DFT results

PBEsol run on ZnNbHf2 (P4/mmm) finished: wavenumber of the lowest-lying optical phonon at the Brillouin zone centre (negative if imaginary) = 95.45 cm^-1, phonon resistivity ρph perpendicular to c at room temperature = 27.85 micro-ohm cm, phonon-limited resistivity along the c axis at room temperature = 57.69 micro-ohm cm, electron-phonon coupling constant λ = 0.805, electron mean free path (EMFP) at room temperature = 2.720 nm